formula, case, measured, method, remark, (+1/0) level relative to the valence band maximum [eV], donor ionization energy (+1/0) [eV]
zinc monoxide, zinc-site aluminum, "ZnO (P63mc): defect level below the conduction band = 54.8 meV (for Al, donor), defect level below the conduction band = 51.55 meV, or 0.05155 eV (for Al, donor, photoluminescence)", r²SCAN with HSE06 band edges + a hydrogenic model with r²SCAN's band mass, the host's gap may be too narrow; this method missed its lab check, 2.51, 0.03